DFT results

Formula & Symmetry & System & Theory & RPA adsorption energy of COOH [eV] & RPA adsorption energy of HCOO [eV] & RPA adsorption energy difference (COOH minus HCOO) [eV] \\
\hline
CoTe3 & Pnnm, No. 58 & (001)-oriented surface, sites: 1 & RPA, on RPBE's structures & -0.34 & -0.74 & 0.40 \\